Calculated properties

orthorhombic LaPd (space group Pnma, #62)
functional: r²SCAN
reflectance (450 nm): 40 %
reflectance (550 nm): 52 %
reflectance (633 nm): 55 %
reflectance (650 nm): 54 %

monoclinic YPd4Sn3 (space group Pm, #6)
functional: r²SCAN
nearest neighbours (Pd–Sn): 2.72 Å
nearest neighbours (Y–Pd): 2.84 Å

monoclinic Sr2TiO(AsO4)2 (space group Cc, #9)
functional: r²SCAN
hole mass (along a): 2.9 m_e
hole mass (normal to the ab plane): 9.6 m_e
hole mass (along b): 9.8 m_e

AcNiSbH (space group P3m1)
functional: r²SCAN
nearest neighbours (Ni–H): 1.56 Å
nearest neighbours (Ac–H): 2.60 Å
nearest neighbours (Ni–Sb): 2.60 Å

triclinic Li4PTe (space group P-1, #2)
functional: r²SCAN
energy above hull: 53 meV/atom
cohesive energy: 2.91 eV/atom
density: 2.60 g/cm³
formation energy with spin-orbit coupling: -0.910 eV/atom

tetragonal Sr8AuP5 (space group I-4, #82)
functional: r2SCAN+rVV10
gap slope with pressure: -13.1 meV/GPa
calculated gap slope with log volume: 0.55 eV
calculated least direct gap slope with log volume: 0.47 eV
hydrostatic bulk modulus: 41.9 GPa

monoclinic BaFe2(SeO3)4 (space group P2/c, #13)
functional: HSE
sizes of the largest moments within atomic spheres (Fe): 4.07 μB

monoclinic C18H14N2S4 (space group P2_1/c, #14)
functional: r2SCAN+rVV10
field gradient Vzz (N): -8.35 ×10²¹ V/m²
field gradient's asymmetry (N): 0.04
quadrupole coupling size (N): 4.13 MHz
highest NQR line (N): 3.14 MHz

tetragonal Sr2Ag3ZnGe4 (space group P-4m2, #115)
functional: r²SCAN
field gradient Vzz (Sr): 2.55 ×10²¹ V/m²
field gradient's asymmetry (Sr): 0.28
quadrupole coupling size (Sr): 18.8 MHz
highest NQR line (Sr): 3.11 MHz
field gradient Vzz (Zn): -1.34 ×10²¹ V/m²
field gradient's asymmetry (Zn): 0.00

tetragonal TaIrAl (space group I4mm, #107)
functional: r²SCAN
permittivity at 633 nm (ε1): 13
permittivity at 633 nm (ε2): 20

Li6O(PO4)Cl (space group F-43m)
functional: r²SCAN
r2SCAN gap without the coupling: 6.31 eV

orthorhombic PbY2O5 (space group Pbam, #55)
functional: r²SCAN
nearest neighbours (Pb–O): 2.17 Å
nearest neighbours (Y–O): 2.32 Å

monoclinic LiTl2Cr3F12 (space group C2, #5)
functional: r2SCAN+U
volume: 15 Å³/atom

tetragonal Sc4IrZn3 (space group P4/mmm, #123)
functional: r²SCAN
remark: metallic, and in good metals electrons carry most of the heat
electronic thermal conductivity by Wiedemann Franz at 300 K (PBEsol): 20 W/(m K)
bulk over shear modulus: 1.98
longitudinal sound speed: 5.05 km/s
transverse sound speed: 2.77 km/s
mean sound speed: 3.09 km/s
Debye temperature: 352 K
minimum lattice thermal conductivity: 0.86 W/(m K)

tetragonal BaRhBiAs (space group P4/nmm, #129)
functional: r2SCAN+rVV10
site moments (Rh): 0.39 μB
site moments (As): 0.03 μB

tetragonal Y4PTe3 (space group I4/mmm, #139)
functional: r2SCAN+rVV10
mean Bader charge (Y): 1.68 e
mean Bader charge (P): -2.09 e
mean Bader charge (Te): -1.54 e

orthorhombic FePtAl (space group Cmcm, #63)
functional: r²SCAN
mean Bader charge (Fe): 0.16 e
mean Bader charge (Pt): -2.12 e
mean Bader charge (Al): 1.96 e

In3CrF6 (space group P4/mnc)
functional: r2SCAN+U
Curie Weiss temperature: -3.5 K

rhombohedral Ac6WO12 (space group R-3, #148)
functional: r²SCAN
electron mass (in the ab plane): 7.9 m_e
electron mass (along c): 7.0 m_e

orthorhombic Sr3LaNi2O8 (space group Amm2, #38)
functional: r2SCAN+U
mean Bader basin volume (Sr): 15.7 Å³
mean Bader basin volume (La): 18.1 Å³
mean Bader basin volume (Ni): 7.0 Å³
mean Bader basin volume (O): 12.6 Å³

tetragonal Mg2Co2Ga (space group P4/mbm, #127)
functional: r²SCAN
formation energy: -0.1 eV/atom

cubic CuV4Se8 (space group F-43m, #216)
functional: r2SCAN with spin–orbit coupling
orbital moments (spins along a, Cu): 0.006 μB
orbital moments (spins along a, V): -0.022 μB

orthorhombic Ti6Mo5Ni (space group Cmmm, #65)
functional: r²SCAN
permittivity at 633 nm (ε1): -6.1
permittivity at 633 nm (ε2): 18

SrAu12Al6 (space group R-3m)
functional: r²SCAN
colour CIELAB (L*): 91
colour CIELAB (a*): -1
colour CIELAB (b*): 5
colour CIELAB (C*): 5